First-principles data

PBEsol predicts that the (1 0 0) face of HfZrCu [I4mm, #107] (9.5 Å film) has a surface energy σ of 2.16 J/m2.
PBEsol gives the (0 1 0) face of GaAlAs2 [Cm, #8] (4.0 Å film) a surface energy σ of 0.60 J/m2.
PET-OMat-S (machine-learned potential) gives the (10-10) face of CoMn [R-3m, #166] (4.2 Å film) a surface energy σ of 2.68 J/m2.
MACE-MPA-0 (machine-learned potential) predicts that the (0001) face of scandia [R-3c, #167] (7.1 Å film) has a surface energy σ of 1.24 J/m2.
WC predicts that the (10-10) face of lanthanum yttrium oxide [R32, #155] (3.5 Å film) (remark: doubtful: it includes the strain energy of another functional's geometry) has a surface energy σ of 0.78 J/m2.
PBE gives the (0 0 1) face of pyrite iron(II) disulfide [Pa-3, #205] (7.9 Å film) (remark: doubtful: it includes the strain energy of another functional's geometry) a surface energy σ of 1.12 J/m2.
PET-OMat-S (machine-learned potential) gives the (11-20) face of Cd2AsI [R3m, #160] (9.0 Å film) a surface energy σ of 0.14 J/m2.
PBEsol predicts that the (1 0 0) face of Cu3Ti-type Cu3Sn (8.5 Å film) has a surface energy σ of 1.08 J/m2.
PET-OMat-S (machine-learned potential) predicts that the (10-10) face of α-tantalum hemicarbide [P-3m1, #164] (8.0 Å film) has a surface energy σ of 3.20 J/m2.
SevenNet-0 (machine-learned potential) gives the (11-20) face of InScZnO4 [R3m, #160] (6.8 Å film) a surface energy σ of 0.95 J/m2.
SevenNet-0 (machine-learned potential) gives the (1 0 0) face of NiFe [C2/m, #12] (8.3 Å film) a surface energy σ of 1.73 J/m2.
AM05 gives the (1 0 0) face of AuIn4 [C2/m, #12] (12.1 Å film) (remark: doubtful: it includes the strain energy of another functional's geometry) a surface energy σ of 0.52 J/m2.
PBE+D3 predicts that the (001) surface of Mg2ZnO3 [Immm] (17.9 Å film) (remark: doubtful: it includes the strain energy of another functional's geometry) has a surface energy σ of 2.51 J/m2.
LDA predicts that the (110) surface of zinc-blende GaSb [F-43m] (13.0 Å film) (remark: doubtful: it includes the strain energy of another functional's geometry) has a surface energy σ of 0.67 J/m2.
PBE gives the (1 1 1) face of L12 MnNi3 (8.2 Å film) a surface energy σ of 1.99 J/m2.
PBE gives the (100) surface of NbCr3C4 [C2/m] (9.6 Å film) a surface energy σ of 2.35 J/m2.
PET-OMat-S (machine-learned potential) predicts that the (111) surface of CeAl3 [Pm-3m] (9.9 Å film) has a surface energy σ of 0.96 J/m2.
PBEsol gives the (100) surface of LaRu2As2 [I4/mmm] (4.2 Å film) a surface energy σ of 1.39 J/m2.
MACE-MPA-0 (machine-learned potential) gives the (1 0 0) face of Al5As2Sb3 [I-4m2, #119] (6.3 Å film) a surface energy σ of 0.51 J/m2.
PET-OMat-S (machine-learned potential) predicts that the (11-20) face of AlBN2 [P3m1, #156] (8.6 Å film) has a surface energy σ of 0.91 J/m2.
PBEsol predicts that the (1 1 0) face of rocksalt titanium nitride [Fm-3m, #225] (8.9 Å film) has a surface energy σ of 2.95 J/m2.
PBE gives the (10-10) surface of TiMoC2 [R-3m] (3.5 Å film) a surface energy σ of 2.62 J/m2.
PBE predicts that the (11-20) surface of GaAlPSb [R3m] (6.2 Å film) (remark: doubtful: it includes the strain energy of another functional's geometry) has a surface energy σ of 0.56 J/m2.
PBE gives the (11-20) surface of SnHfGe2 [R3m] (6.5 Å film) (remark: doubtful: the cells may differ in a second way, such as a distortion that only some of them made, so their differences needn't come from the stated change) a surface energy σ of 0.27 J/m2.
PBE predicts that the (10-10) face of Ta2NbN3 [P-62m, #189] (4.4 Å film) has a surface energy σ of 3.16 J/m2.
LDA predicts that the (1 0 1) face of Ni2TlS2 [I4/mmm, #139] (10.7 Å film) (remark: doubtful: it includes the strain energy of another functional's geometry) has a surface energy σ of 0.63 J/m2.
PBEsol gives the (1 1 1) face of fluorite-type Al2Cu [Fm-3m, #225] (9.9 Å film) a surface energy σ of 1.42 J/m2.
PBEsol gives the (0 0 1) face of palladium diantimonide [Pa-3, #205] (9.7 Å film) a surface energy σ of 0.68 J/m2.
PBE predicts that the (1 0 0) face of IrCoGeSi [P2_1, #4] (18.8 Å film) has a surface energy σ of 1.16 J/m2.
PET-MAD-S 1.6 (machine-learned potential) gives the (3 1 1) face of PdAl2 [Fm-3m, #225] (7.1 Å film) a surface energy σ of 1.69 J/m2.
PBE+D2 predicts that the (10-10) face of wurtzite cadmium oxide (15.5 Å film) (remark: doubtful: it includes the strain energy of another functional's geometry) has a surface energy σ of 1.19 J/m2. In the lab, CdO (Fm-3m) shows a mean surface energy of 0.5 J/m² (rough surface enthalpy from heat of dissolution of powder, heat of solution calorimetry).
MEAM (force field) predicts that the (11-20) face of nickel trialuminide [R-3m, #166] (5.7 Å film) has a surface energy σ of 1.15 J/m2.